Simulation summary

Formula & Space group & Case & Theory & Remark & Result \\
\hline
rhombohedral ordered Mg0.5Zn0.5Te0.25Se0.75 & R3m & - & MACE-MPA-0 (machine-learned potential) & - & K0 45 GPa \\
monoclinic Sn3S2Se4 & Cm & ultrathin sheet, 2-layer slab & LDA & doubtful & EA 5.73 eV \\